We ran HSE06 on Al2AsP (P2_1/m) (remark: doubtful: it includes the strain energy of another functional's geometry) and found that its energy of mixing from AlP and AlAs in the R-3m structure is 10.81 meV/atom.